Calculated properties

Calculations on Ca on Al's site next to interstitial Cu in α-Al2O3 [R-3c] (charge +1, spin 1/2, about C1 symmetry, nucleus: O with 1 Cu at 1.91 Å and 4 Al at 1.91 to 2.10 Å, 1.91 Å from the atom with the most spin) with DD-PBE0 on HSE06 geometries yield an isotropic part of the ¹⁷O hyperfine tensor of -38.0 MHz, a ¹⁷O anisotropic hfi parameter (A∥ − a)/2 of -13.8 MHz, a C_Q(¹⁷O) of 2.43 MHz and a N↑ − N↓ in the atom's Voronoi cell of 0.070 electrons. Calculations on a fluorine–magnesium defect pair (F(O)–Mg(Hf)) in ferroelectric orthorhombic HfO₂ (charge 0, spin 1/2, on the O site with 3 Hf at a mean 2.10 Å, about C1 symmetry, nucleus: O with 3 Hf at 2.05 to 2.14 Å, 2.76 Å from the atom with the most spin) with HSE06 (remark: this charge is never the stable one; the electron may be partly the host's own) yield an isotropic part of the ¹⁷O hyperfine tensor of -5.54 MHz, a ¹⁷O anisotropic hfi parameter (A∥ − a)/2 of -4.26 MHz, a C_Q(¹⁷O) of 2.34 MHz, an electric field gradient asymmetry parameter of 0.63, a N↑ − N↓ in the atom's Voronoi cell of 0.022 electrons and a s-orbital spin population in the atom's PAW sphere of 0.001 electrons.